Calculated properties

Within ωB97X-D3(BJ), gaseous Rh(allyl)(CO)2⁻ (doublet, anion of: (allyl)dicarbonylrhodium) is found to have a Rh partial atomic charge (Hirshfeld) of 0.08 e, a Hirshfeld charge of the allyl group of -0.47 e, a minimum Hirshfeld charge on a single CO ligand of -0.31 e, a most positive Hirshfeld charge on a single CO ligand of -0.30 e, a Hirshfeld spin on Rh of 0.24 and a Hirshfeld spin population on the allyl ligand of 0.27.
Within ωB97X-D3(BJ), gaseous Rh(hfac)(C2H4)⁻ (doublet, anion of: (ethylene)(hexafluoroacetylacetonato)rhodium) is found to have a Rh partial atomic charge (Hirshfeld) of 0.12 e, a Hirshfeld charge on the hexafluoroacetylacetonato ligand of -0.70 e, a stockholder (Hirshfeld) charge on the coordinated ethene of -0.43 e, a Hirshfeld spin on Rh of 0.92, a Hirshfeld spin population on the hexafluoroacetylacetonato ligand of 0.04 and a Hirshfeld spin population on the ethylene ligand of 0.05.
gaseous RhCp(CO)⁻ (doublet, anion of: carbonyl(cyclopentadienyl)rhodium) was studied in ωB97X-D3(BJ), where its Rh partial atomic charge (Hirshfeld) equals 0.02 e, its Hirshfeld charge on the Cp ligand equals -0.61 e, its Hirshfeld charge of the carbonyl ligand equals -0.41 e, its Hirshfeld spin on Rh equals 0.78, its Cp spin population (Hirshfeld) equals 0.12 and its carbonyl ligand Hirshfeld spin population equals 0.10.
Within ωB97X-D3(BJ), gaseous Rh(EtCp)(C2H4)⁺ (doublet, cation of: (ethylcyclopentadienyl)(ethylene)rhodium) is found to have a Rh partial atomic charge (Hirshfeld) of 0.48 e, a total Hirshfeld charge of the C2H5C5H4 fragment of 0.39 e, a stockholder (Hirshfeld) charge on the coordinated ethene of 0.14 e, a Hirshfeld spin on Rh of 0.63, a Hirshfeld spin population on the ethylcyclopentadienyl ligand of 0.25 and a Hirshfeld spin population on the ethylene ligand of 0.11.
Within ωB97X-D3(BJ), gaseous Rh(acac)2 (name: bis(acetylacetonato)rhodium) is found to have a Rh partial atomic charge (Hirshfeld) of 0.48 e, a Hirshfeld charge on each acetylacetonato ligand of -0.24 e, a Hirshfeld spin on Rh of 0.97 and a Hirshfeld spin population on each acetylacetonato ligand of 0.02.
Within ωB97X-D3(BJ), gaseous Rh(Me-amd)(CO)2⁺ (doublet, cation of: dicarbonyl(N,N'-dimethylacetamidinato)rhodium) is found to have a Rh partial atomic charge (Hirshfeld) of 0.27 e, a Hirshfeld charge on the N,N'-dimethylacetamidinato ligand of 0.54 e, a Hirshfeld charge on each CO ligand of 0.09 e, a Hirshfeld spin on Rh of 0.16, a Hirshfeld spin population on the N,N'-dimethylacetamidinato ligand of 0.83 and a Hirshfeld spin population on each CO ligand of 0.01.
gaseous Rh(chd)⁺ (singlet, cation of: (1,3-cyclohexadiene)rhodium) was studied in ωB97X-D3(BJ), where its Rh partial atomic charge (Hirshfeld) equals 0.55 e and its Hirshfeld charge on the 1,3-cyclohexadiene ligand equals 0.45 e.
Within ωB97X-D3(BJ), gaseous RhCp(C2Me2)(CO) (name: (2-butyne)(carbonyl)(cyclopentadienyl)rhodium) is found to have a Rh partial atomic charge (Hirshfeld) of 0.28 e, a Hirshfeld charge on the Cp ligand of -0.13 e, a Hirshfeld charge on the 2-butyne ligand of -0.05 e and a Hirshfeld charge of the carbonyl ligand of -0.10 e.
gaseous RhBr4⁻ (triplet, anion of: rhodium tetrabromide) was studied in ωB97X-D3(BJ) (remark: a ground state's spin is unsure), where its Rh partial atomic charge (Hirshfeld) equals 0.29 e, its Hirshfeld charge per Br atom equals -0.32 e, its Hirshfeld spin on Rh equals 1.45 and its Hirshfeld spin density on each bromine atom equals 0.14.
Within ωB97X-D3(BJ), gaseous Rh(Me-amd)(C2H4)2⁺ (doublet, cation of: (N,N'-dimethylacetamidinato)bis(ethylene)rhodium) is found to have a Rh partial atomic charge (Hirshfeld) of 0.50 e, a Hirshfeld charge on the N,N'-dimethylacetamidinato ligand of 0.22 e, a Hirshfeld charge on each ethylene ligand of 0.14 e, a Hirshfeld spin on Rh of 0.70, a Hirshfeld spin population on the N,N'-dimethylacetamidinato ligand of 0.29 and a Hirshfeld spin population on each ethylene ligand of 0.01.
Within ωB97X-D3(BJ), gaseous RhF2⁺ (triplet, cation of: rhodium difluoride) is found to have a Rh partial atomic charge (Hirshfeld) of 1.21 e, a Hirshfeld charge per F atom of -0.10 e, a Hirshfeld spin on Rh of 1.39 and a Hirshfeld spin density on each fluorine atom of 0.30.
Within ωB97X-D3(BJ), gaseous Rh(OH)3⁻ (doublet, anion of: trihydroxorhodium) is found to have a Rh partial atomic charge (Hirshfeld) of 0.23 e, a min. Hirshfeld charge, single OH ligand of -0.42 e, a most positive Hirshfeld (stockholder) charge on a coordinated OH group of -0.39 e, a Hirshfeld spin on Rh of 0.81, a lowest Hirshfeld fragment spin population of a hydroxo (OH) ligand of -0.01 and a highest Hirshfeld spin population of any OH ligand of 0.10.
gaseous Rh(CO)3⁺ (singlet, cation of: tricarbonylrhodium) was studied in ωB97X-D3(BJ), where its Rh partial atomic charge (Hirshfeld) equals 0.45 e, its minimum Hirshfeld charge on a single CO ligand equals 0.16 e and its most positive Hirshfeld charge on a single CO ligand equals 0.20 e.
gaseous RhS2 (name: rhodium disulfide) was studied in ωB97X-D3(BJ) (remark: a ground state's spin is unsure; a species has a lower, rearranged form), where its Rh partial atomic charge (Hirshfeld) equals 0.31 e, its Hirshfeld charge per S atom equals -0.16 e, its Hirshfeld spin on Rh equals 1.33 and its Hirshfeld spin density on each sulfur atom equals 0.83.
Within ωB97X-D3(BJ), gaseous RhOBr2⁻ (triplet, anion of: dibromooxorhodium) is found to have a Rh partial atomic charge (Hirshfeld) of 0.25 e, an O partial atomic charge (Hirshfeld) of -0.34 e, a Hirshfeld charge per Br atom of -0.45 e, a Hirshfeld spin on Rh of 1.14, a Hirshfeld spin on O of 0.74 and a Hirshfeld spin density on each bromine atom of 0.06.
gaseous Rh(PF3)⁻ (singlet, anion of: (trifluorophosphine)rhodium) was studied in ωB97X-D3(BJ), where its Rh partial atomic charge (Hirshfeld) equals -0.44 e and its PF3 Hirshfeld charge equals -0.56 e.